Crystal & Space group & Case & Theory & Result \\
\hline
Ra$_{2}$CaWO$_{6}$(110) slab & Fm$\bar{3}$m & d$_{slab}$ = 6.0 Å & DFT-PBEsol & E$_{surf}$ 0.95 J m-2 \\
MgZr$_{3}$Pt$_{2}$PdIn$_{2}$(010) slab & Amm2 & d$_{slab}$ = 19.6 Å & r2SCAN+SOC & calculated band gap 0.00 eV \\
MgCd$_{2}$Zn$_{2}$Se$_{5}$ & R3m & neutral selenium vacancy (V$_{Se}$) (next to 1 Cd and 3 Mg), 40-site supercell, all Δμ = 0 relative to the elemental phases & DFT-r2SCAN & defect formation enthalpy ΔH$_{f}$ 3.79 eV \\
Ba$_{2}$Mg$_{4}$Sn$_{3}$Ge & C222 & magnesium-site gold (Au$_{Mg}$) (site 3 of 3), site fraction 1/12 & DFT-PBEsol & ΔE$_{sub}$ -0.17 eV \\